DFT results

Crystal & Case & Method & Remark & Work function φ [eV] \\
\hline
NbTaZr$_2$S$_4$Se$_4$ & two-dimensional structure & DFT (LDA) & doubtful & 5.47 \\
tungsten(IV) sulfide & two-dimensional structure & DFT-PBE & - & 5.64 \\
MoReS$_4$ & two-dimensional structure & PW91 & - & 4.53 \\
hafnium silicon telluride & two-dimensional structure, +2% biaxial strain in its plane & BLYP & - & 4.54 \\
SnMoS4 & sheet & DFT-PBEsol & - & 5.95 \\
ZrTe2 & sheet, +1% uniaxial strain along a shortest lattice vector, other dimensions held & DFT (LDA) & - & 5.11 \\
ReWS$_4$ & two-dimensional structure, +2% uniaxial strain in its plane, at right angles to a shortest lattice vector & DFT (LDA) & - & 4.68 \\
tantalum disulphide & two-dimensional structure, +1.5% biaxial strain in its plane & MS2 & - & 6.08 \\
SnTiS$_3$Se & two-dimensional structure & DFT (LDA) & doubtful & 6.13 \\
rhenium ditelluride & two-dimensional structure & DFT-PBE & - & 3.88 \\
PdBr2 & sheet & DFT-r2SCAN & - & 5.62 \\
SnTiSe$_4$ & two-dimensional structure & PBE+SOC & - & 5.68 \\
iron dichloride & two-dimensional structure & DFT (LDA) & - & 5.68 \\
SnNbS$_4$ & two-dimensional structure & DFT-PBE & - & 6.10 \\
LuLaTe6 & sheet & DFT-PBEsol & doubtful & 5.03 \\
HfVS$_2$Se$_2$ & two-dimensional structure & PW91 & doubtful & 5.41 \\
HgSiS3 & sheet & DFT-HSE06 & doubtful: this k-mesh is coarse for a metal & 4.94 \\
ReWSSe$_3$ & two-dimensional structure & DFT-r2SCAN & doubtful & 4.23 \\
TaWTe$_4$ & two-dimensional structure & DFT (LDA) & - & 4.98 \\
HfTe2 & sheet, on the lattice of VTe2 & DFT (LDA) & - & 4.53 \\
TiSSe & two-dimensional structure, -2.4% biaxial strain in its plane & BLYP & doubtful & 5.08 \\
RuIrCl$_6$ & two-dimensional structure, +2% uniaxial strain along a shortest lattice vector, other dimensions held & DFT-PBE & - & 5.92 \\
MoTaSe$_4$ & two-dimensional structure, +2% uniaxial strain in its plane, at right angles to a shortest lattice vector & SCAN & - & 5.64 \\
SnTaS$_2$Se$_2$ & two-dimensional structure & DFT-PBE & - & 5.41 \\